With r2SCAN+rVV10, we obtain for the reaction Al-O + CH3OH → Al-OCH3 + H-O of one molecule with one Al-O bond in amorphous-phase LaAlO3 (at one 1.75 Å bond picked as typical, with the attacked Al bonded to 4 O, and the leaving O to 2 Al and 2 La at angles of 85°, 121° and 126° to the bond, in the product) (remark: a learned potential made the glass; other bonds change too; the attacked bond doesn't fully break) a distance of the departing oxygen atom from the attacked aluminum atom of 1.97 Å, an Al···O separation of the attacked centre and the guest molecule's O of 1.92 Å, an interatomic distance between the reacting molecule's O and the migrating H of 3.48 Å and an O(leaving)–H(transferred) distance of 0.98 Å.